{"formula": "Ti_Si defect near the polar-face SiO2/4H-SiC interface", "case": "1.3 Å into the amorphous SiO2 from interface 2, the C face, (000-1), of 4H-SiC against SiO2, at a site bonded to 1 C + 3 O, Fermi level at the VBM of 4H-SiC, against hcp Ti and Si", "xc": "r²SCAN", "remark": "one site in one model; not checked against measurements", "formation energy (charge 0) [eV]": 0.53, "formation energy (charge -1) [eV]": 3.66}
{"formula": "the reaction Ni(dmap)2* → Ni(CH3N(CH3)CH2C(CH3)O)(dmap)* + H* on Ni/Si-terminated NiSi(111) precovered with 3.9 CH3 per nm²", "case": "1.54 nm² cell, dmap: 1-dimethylamino-2-propoxide", "xc": "harmonic transition-state theory on rev-vdW-DF2", "remark": "this method missed its lab check on clean surfaces' barriers; a bond is so stretched that an adsorbate may be little more than its pieces; the barrier may be far too high, as the path may not begin at the reactant's lowest pose; the layer rearranges into a higher form than its reference, and a lower one may exist; may be too fast, as any rise to the separated fragments isn't counted", "log10 of the forward rate constant in s⁻¹ (200 °C)": -18.6, "log10 of the forward rate constant in s⁻¹ (300 °C)": -12.7, "log10 of the forward rate constant in s⁻¹ (400 °C)": -8.6}
{"formula": "InAs (F-43m) with a substitutional tin concentration of 1.1×10²¹ cm⁻³ (6.25% of the arsenic sublattice)", "case": "non-SOC calculation, ordered array of charge-neutral dopants, undoped r2SCAN+rVV10 cell parameters", "xc": "TASK on r2SCAN geometries", "remark": "the same calculation in HSE06 missed its lab check", "rise of the absorption edge [eV]": 0.367}
{"formula": "α-quartz SiO2", "sg": "P3221", "case": "S on O's site next to a vacancy of Si, charge -1, spin 1/2, about C1 symmetry, nucleus: O with 2 Si at 1.61 to 1.80 Å, part of the defect, 2.74 Å from the atom with the most spin", "xc": "r2SCAN on HSE06 geometries", "remark": "this charge is never the stable one; in a test radical the isotropic part was over 25% off the all-electron value", "isotropic ¹⁷O hyperfine coupling a [MHz]": 2.44, "axial ¹⁷O hyperfine coupling b (A∥ = a + 2b) [MHz]": -0.80}
{"formula": "threefold-coordinated In atom (two P neighbors, one O neighbor, one dangling bond) near the HfO2/In-terminated InP(001) interface", "case": "1.0 Å inside InP from interface 2, where its bottom cation-terminated (001) surface meets HfO2", "xc": "r²SCAN", "remark": "one site in one model; the carrier is trapped on other atoms nearby; a charge may be bound only by the small cell; the same calculation in HSE06 failed its lab check on Si and SiC", "effective correlation energy U (charge 0) [eV]": -0.02}
{"formula": "otherwise H-covered Si(110)", "case": "band of the symmetric C-H stretch of CH3 bonded to Si (one mode per cell) at the reacting site after the step SiH3CH3(g) → SiH3* + CH3* (at two bonded surface atoms (bare Si and bare Si)), 1.3 nm² cell", "xc": "GGA-PBEsol", "remark": "the product may have lower forms", "mean length of the stretching bonds [Å]": 1.103}
{"formula": "WC", "sg": "P-6m2", "case": "Sn migration by the vacancy mechanism, on C's site, paired with a vacancy of C", "xc": "RPBE on r2SCAN geometries", "remark": "not checked against measurements", "solute-vacancy binding energy (positive if they attract) [eV]": 0.43}
{"formula": "the third transition state in the aqueous cleavage of the In-As bond of In(OH)2(H2O)-AsH2 (a cluster model of InAs) by HF", "case": "2 further explicit waters, etchant at 1 mol/L, a path on which the metal first binds the new group; at this point: In-As breaks", "xc": "ωB97M-V/SMD//B3LYP-D4", "In-As Wiberg bond order (bond to the leaving group)": 0.11, "intrinsic atomic orbital charge on the central In [e]": 1.59, "intrinsic atomic orbital charge on the leaving As [e]": 0.15}
{"formula": "Mg at the Σ5 (310)[001] symmetric tilt grain boundary in bcc W", "case": "one solute atom per 0.79 nm²", "xc": "RPBE", "remark": "only its sign in r2SCAN was checked against measurements", "Rice-Wang change in the work of separation per solute atom (negative if embrittling) (solute at its most stable site on either fracture surface) [eV]": -2.39}
{"formula": "IGZO (InGaZnO4)", "sg": "P2/m, monoclinic", "case": "Zn antisite on the Ga site next to an O monovacancy, Ga and Zn ordered in rows, charge 0, spin 1/2, on the O site with 2 Ga and 2 Zn at a mean 1.99 Å, about Cs symmetry, nucleus: Zn with 4 O at 1.97 to 2.21 Å, with the most spin, mean of 2 alike", "xc": "HSE", "remark": "this charge is never the stable one", "quadrupole coupling eQVzz/h of ⁶⁷Zn [MHz]": 26.3, "field-gradient asymmetry η": 0.32, "net spin on the atom (in its Voronoi cell) [electrons]": 0.216, "net s spin on the atom (in its PAW sphere) [electrons]": 0.042, "net p spin on the atom (in its PAW sphere) [electrons]": 0.035, "net d spin on the atom (in its PAW sphere) [electrons]": 0.006}
{"formula": "Nb2 adsorbed on single-layer 1T-HfS2", "case": "lowest-energy structure found, unreacted with the surface", "xc": "GGA-PBEsol", "remark": "the same calculation in r2SCAN+rVV10 missed its lab check; the program warned about an electronic state", "binding energy per atom against free atoms (positive if bound) [eV]": 5.72}
{"formula": "AlN(10-10), with one NH2 on each top Al and one H on each top N", "case": "surface N atom (bonded to 2 H and Al, and to Si of the adsorbate; 0.1 Å above the adsorbate-free surface's top heavy atom; one of 2 alike) beside intact adsorbed SiCl4, coverage 1.08 per nm²", "xc": "r2SCAN ΔSCF on r2SCAN+rVV10 geometries", "remark": "its lab check passed, but had no case like this", "core-level N 1s binding energy (from the vacuum level of the adsorbate-free surface, calibrated to one measured line) [eV]": 403.08, "core-level N 1s binding-energy shift (relative to the substrate's own line) [eV]": 2.21, "initial-state part of the N 1s shift (relative to the substrate's own line) [eV]": 1.34, "final-state (screening) part of the N 1s shift (relative to the substrate's own line) [eV]": 0.87}
{"formula": "polar orthorhombic hafnia", "sg": "Pca2_1, orthorhombic", "case": "O-site C next to Hf-site Zr, charge +1, spin 1/2, on the O site with 4 Hf at a mean 2.18 Å, about C1 symmetry, nucleus: Hf with 7 O at 2.03 to 2.25 Å, 4.51 Å from the atom with the most spin", "xc": "DD-PBE0 on HSE06 geometries", "remark": "the electron may be partly the host's own; the isotropic part lacks core polarization", "isotropic ¹⁷⁷Hf hyperfine coupling a [MHz]": 12.3, "axial ¹⁷⁷Hf hyperfine coupling b (A∥ = a + 2b) [MHz]": 1.03}
{"formula": "B1 magnesia", "case": "Mg-site Pd, charge 0, spin 1, about Oh symmetry, nucleus: O with 5 Mg at 2.04 to 2.11 Å and 1 Pd at 2.20 Å, 2.2 Å from the atom with the most spin, mean of 6 alike", "xc": "r2SCAN on HSE06 geometries", "remark": "in a test radical the isotropic part was over 25% off the all-electron value", "isotropic ¹⁷O hyperfine coupling a [MHz]": -33.6, "axial ¹⁷O hyperfine coupling b (A∥ = a + 2b) [MHz]": -9.73}
{"formula": "amorphous In-Ga oxide (In:Ga = 1:5)", "case": "O atom (bonded to 3 Ga; 3.08 Å from the defect) at an O vacancy (charge 0; the missing O was bonded to 1 In and 2 Ga; nearest metals In at 1.4 Å, Ga at 1.5 Å, Ga at 2.5 Å, In at 3.4 Å and Ga at 3.6 Å)", "xc": "HSE06 on r2SCAN geometries", "remark": "such values missed their lab check; a learned potential made the glass", "quadrupole coupling C_Q of ¹⁷O [MHz]": 6.33}
{"formula": "reaction Hf(MeCp)2* + H* → Hf(MeCp)* + MeCpH* on Si-terminated HfSi(210) (axes b < c < a)", "case": "MeCpH: 1-methylcyclopentadiene", "xc": "optB88-vdW//rev-vdW-DF2", "remark": "the same calculation in rev-vdW-DF2 missed its lab check; a lower minimum lies just before the saddle; only an estimate, as no saddle converged", "activation barrier from the separately adsorbed reactants [eV]": 0.52}
{"formula": "breaking of the Ge-O bond in a cluster model of GeO2, GeCl(OH)2-OGeH3, on reaction with H3PO4 in the aqueous phase", "case": "with 3 extra explicit water molecules and 1 M etchant, via an associative route", "xc": "B3LYP-D4/C-PCM", "remark": "this method missed its lab check", "Gibbs energy rise at 25 °C (between the two points that set ωB97M-V's barrier) [kJ/mol]": 23.9}
{"formula": "bare (100) face of TiN", "case": "F atom (in F4W; bonded to W, and to Ti of the surface; one of 4 alike) of the adsorbed product of the step WF5* → WF4* + F* (earlier: WF6 dissociates at its bond to F), coverage 0.86 × 10¹⁴ cm⁻²", "xc": "r2SCAN ΔSCF on r2SCAN+rVV10 geometries", "remark": "its lab check passed, but had no case like this; the product may have lower forms", "core-level F 1s binding energy (from the Fermi level, calibrated to one measured line) [eV]": 685.16}
{"formula": "an O vacancy with added F near the interface of amorphous Al2O3 on amorphous SiO2", "case": "1.2 Å into the amorphous Al2O3 from interface 2", "xc": "HSE", "remark": "one site in one model; shallow levels aren't counted", "stable charge across the gap of amorphous Al2O3 [e]": 1}
{"formula": "amorphous In-Zn oxide (In:Zn = 1:3)", "case": "In atom (bonded to 5 O; 3.71 Å from the defect) at an O vacancy (charge +2; the missing O was bonded to 1 In and 3 Zn; nearest metals Zn at 2.2 Å, Zn at 2.2 Å, In at 2.6 Å, Zn at 2.6 Å and Zn at 3.5 Å)", "xc": "HSE06 on r2SCAN geometries", "remark": "such values missed their lab check, which had only other elements; a learned potential made the glass", "quadrupole coupling C_Q of ¹¹⁵In [MHz]": 172}
{"formula": "lone cobalt adatom on a pseudomorphic Cu monolayer film on Pt(111)", "xc": "transition-state theory on r2SCAN+rVV10", "remark": "not checked against measurements; it's partly embedded in the top layer; the added element's arrangement is assumed; only a scale, as the barrier is under 3 kT", "rate per path of hopping in the easiest direction (100 °C) [s⁻¹]": 3.9e+11, "rate per path of hopping in the easiest direction (250 °C) [s⁻¹]": 7.9e+11, "rate per path of hopping in the easiest direction (400 °C) [s⁻¹]": 1.2e+12}
{"formula": "fcc Al Σ11 (113)[1-10] symmetric tilt grain boundary containing Zr solute", "case": "solute coverage of one atom per 0.93 nm²", "xc": "r²SCAN", "remark": "this method missed its lab check; may depend on the cell's size", "segregation energy from a substitutional site in bulk Al (negative if bound) (most stable site) [eV]": -0.33}
{"formula": "tungsten disulphide (WS2)", "case": "S primary knock-on atom (PKA), 2H polytype, 3 W bonds, 150-atom cell, 0 K, lattice relaxed with r2SCAN+rVV10, recoil direction [0.8 -1 0.2 -0.14], 60° from a bond, straight path passing 1.4 Å from the S atom 2.8 Å ahead, single trajectory, initial kinetic energy 14.3 eV", "xc": "RPBE on r2SCAN geometries", "remark": "not checked against measurements", "potential energy over the perfect crystal's (at the trajectory's highest frame) [eV]": 11.08}
{"formula": "H interstitial in amorphous In-Ga-Zn-O (In:Ga:Zn = 5:1:6)", "case": "S6 (162-atom structural model)", "xc": "HSE06 + transition-state theory with r2SCAN prefactors", "remark": "a learned potential made the glass; the activation energy is too high, to judge by measurements", "log10 of the defect's diffusivity in cm²/s (charge +1, at 100 °C)": -13.8, "log10 of the defect's diffusivity in cm²/s (charge +1, at 200 °C)": -11.3, "log10 of the defect's diffusivity in cm²/s (charge +1, at 300 °C)": -9.7, "log10 of the defect's diffusivity in cm²/s (charge +1, at 400 °C)": -8.6}
{"formula": "cubic zinc telluride", "case": "Zn-site Er", "xc": "r2SCAN+rVV10 with HSE06 band edges", "remark": "the carriers may be the host's own; spin-orbit coupling matters here, and is left out; this method missed its lab check; 4f levels left out", "transition level above valence band (+1/-1) [eV]": 2.00, "transition level below conduction band (+1/-1) [eV]": 0.32}
{"formula": "OsO4 + HF → OsO3(OH)F (addition, gas phase)", "xc": "PBE0-D3(BJ)//ωB97X-D3(BJ)", "remark": "not checked against measurements", "activation enthalpy at 298 K (from separated reactants, singlet path) [kJ/mol]": 82.1}
{"formula": "hydroxylated α-Al2O3(0001) with 15.3 bridging OH/nm²", "case": "reaction O-H* + (O)2TiCl2* → (O)3TiCl* + HCl (later ligand exchange; following O-H* + TiCl4 → O-TiCl3* + HCl and then O-H* + O-TiCl3* → (O)2TiCl2* + HCl; the grafted Ti is bonded to two O and one OH of the surface), A = 1.37 nm² per surface cell", "xc": "rev-vdW-DF2//r2SCAN+rVV10", "remark": "not checked against measurements", "reaction energy (to the separated products) [eV]": 0.98}
{"formula": "C on O's site with added H near the interface of amorphous HfO2 on amorphous In3GaZn2O8", "case": "2.5 Å into the amorphous In3GaZn2O8 from interface 1", "xc": "r²SCAN", "remark": "one site in one model; includes a wider rearrangement of the stack; not checked against measurements", "binding energy (positive if bound) relative to a free H atom (charge +1 before and after) [eV]": 3.15, "binding energy (positive if bound) relative to a free H atom (charge 0 before and after) [eV]": 3.42}
{"formula": "amorphous In-Ga-Zn oxide (In:Ga:Zn = 2:3:1)", "case": "O atom (bonded to 1 In and 2 Ga; to 2 In and 2 Ga without the defect; 3.01 Å from the defect) at an O vacancy holding one H (charge -1; as H on metal; the missing O was bonded to 3 In; nearest metals In at 1.8 Å, In at 2.3 Å, In at 2.5 Å, Zn at 2.9 Å and Ga at 3.0 Å)", "xc": "LAK on r2SCAN geometries", "remark": "such values missed their lab check; a learned potential made the glass; metals trap two of the electrons, and in HSE06 such forms are almost never as stable as charge +1", "quadrupole coupling C_Q of ¹⁷O [MHz]": 5.63}
{"formula": "diffusion of the pair of substitutional Si and a vacancy on Al sites along the coincidence interface of Al3Sc(111) with Ta-terminated WC-type TaN(0001)", "case": "coincidence-site match of 1:4 surface cells, θ = 0°, TaN strain -1.6%, -1.6%", "xc": "GGA-PBEsol", "remark": "the same calculation in r2SCAN missed its lab check; an idealized interface", "segregation energy from the same defect in bulk Al3Sc (negative if bound) [eV]": -0.02}
{"formula": "solid Dy(C10H10F7O2)3(phen) (C10H10F7O2 has SMILES CC(C)(C)C(=O)C=C([O-])C(F)(F)C(F)(F)C(F)(F)F)", "case": "molecular crystal, space group P21/c, Z = 4 in the primitive cell", "xc": "rev-vdW-DF2", "density [g/cm³]": 1.749, "lattice constant along the unique axis [Å]": 19.845}
{"formula": "polar orthorhombic (Pca21) HfO2 with Ti on 12.5% of the cation sites", "case": "(111) film at 0% biaxial strain, one quasi-random Hf28Ti4O64 cell, uniform polarization reversal with oxygen crossing the cation planes, through Pbcm", "xc": "HSE06 on r2SCAN+rVV10 geometries", "remark": "not checked against measurements", "switching barrier [meV per formula unit]": 160.4}